Computed values

Task: estimate the MACE-MPA-0 (machine-learned potential) result for Pb2MgSTeSe [Cm, #8].
Answer: softest optical mode frequency at q = 0 (negative if unstable) 32.99 cm-1

Task: estimate the rVV10 result for C5H5N3Te [P-1, #2].
Answer: softest optical mode frequency at q = 0 (negative if unstable) 24.44 cm-1

Task: estimate the HSE06 hybrid DFT result for In2GaSb3 (indium gallium antimonide) [C2/c, #15].
Answer: computed Eg 0.00 eV

Q: What does PET-OMat-S (machine-learned potential) give for Pt2FeSi (platinum iron silicide) [Fmmm, #69]?
A: The G_Hill is 59.76 GPa, the aggregate Young's modulus Y (VRH) is 160.9 GPa, the ν_VRH is 0.346, the isotropic aggregate VP is 4.244 km/s, the speed of sound (shear waves, polycrystal) is 2.060 km/s and the elastic Debye temperature θD is 286.1 K.

Task: estimate the MS-PBEl result for Pd2GeO6 [C2/m, #12] (remark: doubtful: it includes the strain energy of another functional's geometry).
Answer: ΔHf -0.76 eV per atom

Q: What does r2SCAN meta-GGA give for TaMoSi2C4 [P3m1] (P3m1 order with 30% unlike pairs)?
A: The computed Eg is 0.00 eV.

Q: What does PBEsol+SOC give for EuAgSeF [P4/nmm]?
A: The largest local magnetic moment (spin contribution) is 6.549 μ_B and the largest magnitude of the atomic orbital moment μL is 0.259 μ_B.

Task: estimate the PET-OMat-S (machine-learned potential) result for Zr8Ir5RhMn2 [Cm].
Answer: compression modulus 138 GPa

Task: estimate the MS-PBEl result for C24H16F4I2N2 [P-1] (+1.2% uniaxial strain along [010]).
Answer: computed Eg 3.44 eV

Q: What does rSCAN give for B1 aluminum nitride?
A: The electron effective mass m* is 0.39 m₀.

Task: estimate the rVV10 result for C22H25Br2NO2S2Si [P-1].
Answer: hole effective mass mh* harmonically averaged over directions 3.507 m₀

Task: estimate the HSE06 hybrid DFT result for Nb8Re intermetallic [I4/mmm, #139] (at 16 GPa).
Answer: DOS near EF (about ±0.2 eV) 0.867 states/eV per atom